{"formula": "fluorinated m-ZrO₂(1̄11) with 18.0 F/nm²", "case": "reaction ZrI* + 3 F* → Zr vacancy + ZrF3I(g) at a top Zr atom (originally bonded to already come out onto the surface, 6.4 Å from its site, and has 6 F), on a reconstructed surface, cell area 1.33 nm²", "xc": "HSE06-D3(BJ)//r2SCAN+rVV10", "remark": "not checked against measurements; the surface has many rebuilt forms, and lower ones may exist; the surface is metastable, as it has a lower form", "energy required for desorption of the etch product [eV]": 2.52}